PBEsol on HSE06 geometries run on wurtzite ZnO (P63mc), Cu on Zn's site next to Sn on Zn's site, charge +2, spin 1/2, about C1 symmetry, nucleus: Zn with 4 O at 1.93 to 2.06 Å, 3.32 Å from the atom with the most spin finished: quadrupole coupling eQVzz/h of ⁶⁷Zn = 19.0 MHz, net spin on the atom (in its Voronoi cell) = 0.004 electrons